Computed values

| Compound | Symmetry | System | Functional | Remark | Result |
|---|---|---|---|---|---|
| Zr₂VN₂ | C2/m | (001)-oriented surface, 11.0 Å thick film | r2SCAN+SOC | doubtful: differences from other cells or methods may come from unequal k-meshes, smearings or other settings | largest spin moment on one atom 2.092 μB |
| titanium disilicide | P3₂12 | Ag incorporated on the Si sublattice (Ag(Si)), 1-in-18 replacement | hybrid DFT (HSE06) | - | density of states within about 0.4 eV of the Fermi level 0.376 states/eV per atom |